DFT results

Q: What does PBEsol ΔSCF on r2SCAN+rVV10 geometries give for a C atom (in a molecule with no bond to the surface; bonded to 2 H, O and C) of intact adsorbed BuOH on amorphous SiO2 with 4.1 OH per nm² (coverage 0.69 per nm²) (remark: not checked against measurements; one small patch, and a learned potential made the glass; the surface is metastable, as it has a lower form)?
A: The core-level C 1s binding-energy shift (relative to C bonded to 2 H, O and C in gaseous BuOH) is -0.21 eV.

Task: estimate the r2SCAN+rVV10 result for a slab model of the orthorhombic Pca21 HfO2 (110) surface (free-standing, 8 cation layers) (polar axis c, at -3% biaxial strain, bare) (remark: not checked against measurements; it may have no barrier to the lower form; only metastable; the k-mesh can miss a band edge).
Answer: energy from the valence band maximum to the vacuum level (average of both surfaces) 5.50 eV, Eea averaged over the two sides 1.54 eV and calculated VBM–CBM gap (counting any surface states) 3.96 eV

Q: What does DD-PBE0 give for a single O2 molecule in an interstitial position in low-density (5.53 g/cm³) amorphous InGaZnO4 (at a site beside a void where it rests at charge 0 as a triplet O2 molecule, with O bonded to no metal, and O bonded to Zn at 2.28 Å) (remark: a learned potential made the glass; not checked against measurements, and a related check on crystals missed; one site in one model)?
A: The (0/2-) thermodynamic transition level below the conduction band edge is 0.93 eV, the (0/-) thermodynamic transition level below the conduction band edge is 1.28 eV and the (-/2-) thermodynamic transition level below the conduction band edge is 0.58 eV.

Task: estimate the HSE result for F on O's site next to a vacancy of In in bixbyite In2O3 in Ia-3 (charge -1, spin 1/2, on the In site with 6 O at a mean 2.19 Å, about C1 symmetry, nucleus: O with 3 In at 2.17 to 2.28 Å, with the most spin) (remark: this charge is never the stable one).
Answer: ¹⁷O A-tensor eigenvalue of smallest magnitude 79.8 MHz, intermediate-magnitude principal value of the ¹⁷O hyperfine tensor 80.2 MHz, largest-magnitude principal value of the ¹⁷O hyperfine tensor -315 MHz and core-polarisation term of the isotropic ¹⁷O HFCC 114 MHz

Task: estimate the r²SCAN result for Si at 7 atoms per nm² sandwiched between hcp Ru(0001) leads (listed from the bottom up, close-packed rows parallel) (remark: this method missed its lab check; an idealized interface; a lower structure may exist).
Answer: W_sep at the weakest cut 4.64 J/m²

Q: What does PBE0-D3(BJ) give for the gas-phase reaction TaCl3 → TaCl2 + Cl (remark: a ground state's spin is unsure)?
A: The enthalpy of reaction at 298 K is 454.4 kJ/mol and the entropy change of the reaction at 298 K and 1 bar is 128 J/(mol K).

Task: estimate the harmonic transition-state theory on r2SCAN+rVV10//rev-vdW-DF2 result for Ta(NH3)F* → TaF* + NH3* on TaN(10-11) (ε phase, N-term.) (remark: the same calculation in rev-vdW-DF2 missed its lab check on barriers; the barrier may be too low, as DFT didn't follow the whole path; the saddle is mainly another motion than the bond's breaking).
Answer: log10(kf/s⁻¹) at 200 °C 9.1, log10(kf/s⁻¹) at 300 °C 9.7, log10(kf/s⁻¹) at 400 °C 10.1 and base-10 logarithm of the per-site reverse rate constant in s⁻¹ at 300 °C and unit coverages 6.1

Q: What does r2SCAN+rVV10 give for tetrakis(dimethylamido)hafnium adsorbed on a full inhibitor layer of butanal (bound by butanal → C4H7O* + ½ H2; 4.0 per nm²) on W (110), bare (1.48 nm² cell)?
A: The nearest-neighbor distance from the molecule's H to inhibitor O is 2.33 Å, the height of the precursor Hf atom above the topmost heavy atom of the undisturbed layer is 2.5 Å and the sum of the Bader net atomic charges over the adsorbed molecule is 0.03 e.

Task: estimate the optB88-vdW//r2SCAN+rVV10 result for the reaction Si-H* + BuSH → Si-SBu* + H2 (BuSH = butanethiol) on Si(100)-(2×1) with two H per dimer, one on each dimer atom (1.18 nm² cell) (remark: not checked against measurements).
Answer: reaction energy from the separated reactants to the adsorbed products -0.88 eV and overall energy change of reaction from isolated reactants to isolated products -0.88 eV

Q: What does HSE give for Zn on W's site in free-standing monolayer 2H-WSe2 (remark: such values missed their lab check)?
A: The (+/0) thermodynamic transition level above the valence band edge is 0.14 eV, the (+/0) thermodynamic transition level below the conduction band edge is 1.94 eV, the ε(+1/0) − E_vac is -5.33 eV, the (0/-) thermodynamic transition level above the valence band edge is 0.95 eV, the (0/-) thermodynamic transition level below the conduction band edge is 1.13 eV and the ε(0/-1) − E_vac is -4.52 eV.

Q: What does PBEsol on r2SCAN geometries give for an extra La atom in amorphous SiOₓ with x = 1.5 (charge +1, mean over cells) (remark: not checked against measurements; the glass is a bond-switching model; may be too low, as a lower state was found)?
A: The barrier for 10 Å migration out of its deepest site is 1.82 eV.

Task: estimate the RPBE//PBE0-D3(BJ) result for the gas-phase reaction HCl → Cl + H (remark: not checked against measurements).
Answer: enthalpy of reaction at 298 K 415.2 kJ/mol